Computed values

r²SCAN gives In4LaMg6 (P-6m2) (remark: metallic, and in good metals electrons carry most of the heat) a bulk over shear modulus of 2.65, a longitudinal sound speed of 3.92 km/s, a transverse sound speed of 1.97 km/s, a mean sound speed of 2.20 km/s, a Debye temperature of 226 K and a minimum lattice thermal conductivity of 0.52 W/(m K).
r²SCAN+rVV10 predicts that HgS (Pmmn) has a bulk over shear modulus of 2.93, a longitudinal sound speed of 2.26 km/s, a transverse sound speed of 1.09 km/s, a mean sound speed of 1.23 km/s, a Debye temperature of 125 K and a minimum lattice thermal conductivity of 0.29 W/(m K). In experiments on HgS (cinnabar, P3121), the longitudinal speed of sound is 2.4 km/s and the transverse speed of sound is 1.27 km/s. In experiments on HgS (phase not stated), the Debye temperature is 152 K (calorimetric, extrapolated to 0 K).
r²SCAN predicts that BGeNi3 (P6_3/mmc) (remark: metallic, and in good metals electrons carry most of the heat) has a bulk over shear modulus of 2.57, a longitudinal sound speed of 6.12 km/s, a transverse sound speed of 3.10 km/s, a mean sound speed of 3.47 km/s, a Debye temperature of 473 K and a minimum lattice thermal conductivity of 1.4 W/(m K).
r²SCAN gives AgPdTiZr (P4mm) (remark: metallic, and in good metals electrons carry most of the heat) a bulk over shear modulus of 2.13, a longitudinal sound speed of 4.95 km/s, a transverse sound speed of 2.66 km/s, a mean sound speed of 2.97 km/s, a Debye temperature of 339 K and a minimum lattice thermal conductivity of 0.84 W/(m K).
r²SCAN gives Cu3S2 (P-421m) (remark: metallic, and in good metals electrons carry most of the heat) a bulk over shear modulus of 3.27, a longitudinal sound speed of 5.07 km/s, a transverse sound speed of 2.36 km/s, a mean sound speed of 2.66 km/s, a Debye temperature of 319 K and a minimum lattice thermal conductivity of 0.88 W/(m K).
r²SCAN predicts that BaMgSn3 (I-4m2) (remark: metallic, and in good metals electrons carry most of the heat) has a bulk over shear modulus of 6.82, a longitudinal sound speed of 2.90 km/s, a transverse sound speed of 1.02 km/s, a mean sound speed of 1.16 km/s, a Debye temperature of 109 K and a minimum lattice thermal conductivity of 0.28 W/(m K).
r²SCAN gives Mg4NiPd (P4/mmm) (remark: metallic, and in good metals electrons carry most of the heat) a bulk over shear modulus of 1.80, a longitudinal sound speed of 5.13 km/s, a transverse sound speed of 2.89 km/s, a mean sound speed of 3.22 km/s, a Debye temperature of 372 K and a minimum lattice thermal conductivity of 0.91 W/(m K).
r²SCAN predicts that Ba2InPt6Si (C2/m) (remark: metallic, and in good metals electrons carry most of the heat) has a bulk over shear modulus of 3.05, a longitudinal sound speed of 3.49 km/s, a transverse sound speed of 1.67 km/s, a mean sound speed of 1.88 km/s, a Debye temperature of 198 K and a minimum lattice thermal conductivity of 0.48 W/(m K).